Simulation summary

reaction Ir(C2H4)2(Cp)* → Ir(C2H4)2* + (Cp)* on Ir(111) precovered with 5.0 O per nm², 1.61 nm² cell; RPBE//rev-vdW-DF2 (remark: the clean surface's value is doubtful; the saddle is mainly another motion than the bond's breaking); transition-state destabilisation relative to the clean surface, both energies referenced to the gas (positive = less stable): 0.92 eV
reaction Rh(C2H4)2(Cp)* → Rh(cyclo[CCHCHCHCH])(C2H4)2* + H* on Rh(211) precovered with 1.7 (Cp) per nm², 1.78 nm² cell; RPBE//rev-vdW-DF2 (remark: the layer rearranges into a higher form than its reference, and a lower one may exist; the search may have missed a lower arrangement of the layer; the clean surface was searched harder than the layer; the clean surface's value is doubtful); transition-state destabilisation relative to the clean surface, both energies referenced to the gas (positive = less stable): 1.41 eV
reaction Ru(PhEt)(chd)* + O* → Ru(cyclo[CH2CHCHCHCHCH])(PhEt)* + OH* on Ru(10-15) precovered with 5.9 O per nm², 1.69 nm² cell, PhEt: ethylbenzene, chd: 1,3-cyclohexadiene; rev-vdW-DF2 (remark: this method missed its lab check on clean surfaces' barriers; the barrier may be far too high, as the path may not begin at the reactant's lowest pose; the layer rearranges into a higher form than its reference, and a lower one may exist; the search may have missed a lower arrangement of the layer; a lower path, on which other bonds change too, may exist; the clean surface was searched harder than the layer; only an estimate, as no saddle converged; the clean surface's cell may differ in width); transition-state destabilisation relative to the clean surface, both energies referenced to the gas (positive = less stable): 2.87 eV
reaction MoHCp(CO)3* → MoH(CO)3* + (Cp)* on Mo(110) precovered with 1.7 (Cp) per nm², 1.75 nm² cell; rev-vdW-DF2 (remark: this method missed its lab check on clean surfaces' barriers; only an estimate, as no saddle converged; the clean surface's value is doubtful); transition-state destabilisation relative to the clean surface, both energies referenced to the gas (positive = less stable): 0.28 eV